DFT results

We ran SOGGA11 on As substituting for O (site 1 of 2) in ScAlO3 perovskite (Pnma) (1 in 24) and found that its net spin moment of the cell is 1 μB and its largest spin moment on one atom is 0.295 μB.

We ran r2SCAN on a substitutional As impurity at the O site (As_O) (site 2 of 3) in orthorhombic magnesia (Ibam, #72) (substitution level 1/24) and found that its net spin moment of the cell is 1 μB and its largest spin moment on one atom is 0.378 μB.